Simulation summary

Calculations on the point defect N_Ga⁰ in ordered Sc₀.₅Ga₀.₅N (R3̄m) (simulation box of 28 atoms) with PBEsol yield a mean outward shift of the defect site's first shell of neighbours of 0.098 Å and a largest shift of a host atom of 0.288 Å.